{"formula": "MoSSe bilayer on the AbA BcB-to-AbA CaC sliding path, upper layer S-Mo-Se and lower layer Se-Mo-S (bottom to top)", "case": "layers pressed together at 8 GPa, registry given from bottom to top, anions as capital letters", "xc": "rev-vdW-DF2", "remark": "not checked against measurements; sensitive to the choice of valence shells", "energy of a shear domain wall (Frenkel-Kontorova model) [eV/nm]": 1.785, "energy of a tensile domain wall (Frenkel-Kontorova model) [eV/nm]": 2.865, "width of a tensile domain wall (Frenkel-Kontorova model) [nm]": 3.15}
{"formula": "WSSe bilayer on the AbA BcB-to-AbA CaC sliding path, upper layer Se-W-S and lower layer S-W-Se (bottom to top)", "case": "strain: -2% biaxial, stacking order: bottom → top, anions: uppercase", "xc": "r2SCAN+rVV10", "remark": "not checked against measurements", "energy of a shear domain wall (Frenkel-Kontorova model) [eV/nm]": 0.914, "energy of a tensile domain wall (Frenkel-Kontorova model) [eV/nm]": 1.444, "width of a tensile domain wall (Frenkel-Kontorova model) [nm]": 8.14}
{"formula": "parallel bilayer MoSi₂N₄ sliding AbBcBbA BcCaCcB → AbBcBbA CaAbAaC (sites lettered from the bottom, anions in capitals)", "case": "layers pressed together at 2 GPa, registry given from bottom to top, anions as capital letters", "xc": "optB86b-vdW", "remark": "not checked against measurements", "energy of a shear domain wall (Frenkel-Kontorova model) [eV/nm]": 1.928, "energy of a tensile domain wall (Frenkel-Kontorova model) [eV/nm]": 3.233, "width of a tensile domain wall (Frenkel-Kontorova model) [nm]": 9.62}